RPA@r2SCAN run on MgCdS2 (space group P-4m2) finished: energy of mixing ΔE_mix (reference states: CdS and MgS, both in space group F4̄3m) = 5.192 meV per atom
LDA run on Mg₃CdS₄ (space group P4̄3m) (remark: doubtful: it includes the strain energy of another functional's geometry) finished: energy of mixing ΔE_mix (reference states: CdS and MgS, both in space group F4̄3m) = -1.561 meV per atom